First-principles data

Q: What does WC give for MgZnTi2O6 (#146) (+1% biaxial strain in the (0001) plane, other dimensions held) (remark: doubtful)?
A: The directional harmonic mean hole mass ⟨1/m_h*⟩⁻¹ is 2.093 m_0.

Q: What does GFN1-xTB (tight binding) give for WMo2ReSe8 (#25) (remark: doubtful: it relaxed to a cell whose proportions differ from the given one's by over 8%)?
A: The bulk modulus is 44 GPa.

Task: estimate the DFT-PBE result for Ga2AlSb3 (#44) (+3% uniaxial strain along [100]).
Answer: min. optical phonon freq. at Γ (imag. as negative) 55.67 cm⁻¹

Task: estimate the PBE+U result for Li2Cu4BiAsO8 (#99) (remark: doubtful).
Answer: electronic DOS in a window of about ±0.4 eV centered on the Fermi energy 0.325 states/eV per atom

Task: estimate the DFT-PBEsol result for Mg14CuMnO16 (P4/mmm) (-0.8% biaxial strain in the (001) plane) (remark: doubtful).
Answer: magnetization M 0.14 μ_B/atom

Q: What does DFT-PBE give for CoPtNi2Si4 (#6)?
A: The electronic DOS in a window of about ±0.4 eV centered on the Fermi energy is 0.295 states/eV per atom.

Q: What does DFT-PBEsol give for chalcopyrite LiInS2?
A: The min. optical phonon freq. at Γ (imag. as negative) is 79.36 cm⁻¹.

Task: estimate the DFT-PBEsol result for ordered AlSb0.75P0.25 (#215) (-3% biaxial strain in the (001) plane).
Answer: energy relative to the unstrained structure 14.51 meV atom⁻¹ and average in-plane stress (σ_xx + σ_yy)/2 (tensile > 0) -2.956 GPa